LaLuO3 in Pnma | r2SCAN | 5d orbital population per La atom (occupied states): 1.2 | lanthanum 5d band centre (filled states only, valence band top at zero): -2.29 eV | 4f orbital population per La atom (occupied states): 0.2 | lanthanum 4f band centre (filled states only, valence band top at zero): -1.45 eV | 5d orbital population per Lu atom (occupied states): 1.2 | lutetium 5d band centre (filled states only, valence band top at zero): -2.39 eV
Ba2(CN2)ICl in Cm | r2SCAN+rVV10 | electron effective mass along [010]: 0.42 m_0 | electron effective mass along a direction 5° from the reciprocal axis c*: 0.45 m_0 | electron effective mass in a direction tilted 5 degrees from the a axis: 0.81 m_0